Calculated properties

compound & symmetry & functional & magnetic moment per atom [μB/atom] \\
\hline
Co8B3C & P422, #89 & PBEsol & 0.6 \\